DFT results

With r2SCAN, we obtain for Y3Mg3Rh2Pt [P-62m] a bulk modulus of 87 GPa. Calculations on Lu4C7 [P21/c] with r2SCAN yield a states at the Fermi level per eV per atom of its element (Lu 5d) of 0.023, a states at the Fermi level per eV per atom of its element (Lu 4f) of 0.001 and a states at the Fermi level per eV per atom of its element (C 2p) of 0.018. With r2SCAN, we obtain for FeRhAl2 [I4/mmm] a resistivity times mean free path along worst axis of 23.1 ×10⁻¹⁶ Ω m². With r2SCAN, we obtain for Co2NiCu [R3m] a bulk modulus of 203 GPa. With r²SCAN+rVV10 shifted to the HSE06 gap, we obtain for Sr2PtCl8 [C2/m] an onset of direct absorption at 1 per μm of 3.36 eV, a calculated onset above band gap of 0.40 eV, an onset of direct absorption at 10 per μm of 3.66 eV, a direct absorption at 589 nm of 0.00 per μm and an efficiency of an ideal solar cell 0.5 μm thick by direct absorption of 1.9 %. With r2SCAN, we obtain for CuPd2Se2 [Ibam] a formation energy of -0.20 eV per atom. With r2SCAN, we obtain for SrAg4Zn2 [I4/mmm] an elastic constant (C11) of 95.2 GPa, an elastic constant (C12) of 70.9 GPa, an elastic constant (C13) of 46.5 GPa, an elastic constant (C33) of 138 GPa, an elastic constant (C44) of 16.4 GPa and an elastic constant (C66) of 20.1 GPa. With r2SCAN, we obtain for ZrRh6Ge4 [P-6m2] a mean interband ε2 from 800 to 2500 nm of 36. Calculations on Y3GeS6 [Cmc21] with r2SCAN yield an electrons per atom (filled shells, Y 4d) of 1.7, an electrons per atom (filled shells, Ge 4s) of 1.6, a band centre from the Fermi level (filled shells, Ge 4s) of -8.79 eV, an electrons per atom (filled shells, Ge 4p) of 2.0, an electrons per atom (filled shells, S 3p) of 4.7 and a band centre from the Fermi level (filled shells, S 3p) of -3.71 eV. With GW (G₀W₀@r²SCAN), we obtain for GaCr(BO3)2 [R-3] a calculated band gap of 4.95 eV. Calculations on Ba8AuZn2 [C2/m] with r2SCAN yield a plasma frequency of 1.78 eV, a rms Fermi velocity of 2.28 ×10⁵ m/s, a resistivity times mean free path of 38.0 ×10⁻¹⁶ Ω m², a lowest plasma frequency of 1.45 eV, a highest plasma frequency of 2.06 eV and a resistivity times mean free path along best axis of 29.4 ×10⁻¹⁶ Ω m². Calculations on Ni5Cu2Zn5 [C2/m] with r2SCAN yield a unscreened plasma energy of free electrons of 5.04 eV, a least unscreened plasma energy over polarisations of 4.02 eV, a lowest plasmon of 12.61 eV, a plasmonic quality −ε1/ε2 at 633 nm of 0.47, a sunlight absorbed by an opaque piece of 35 % and a daylight through a 10 nm film of 31 %.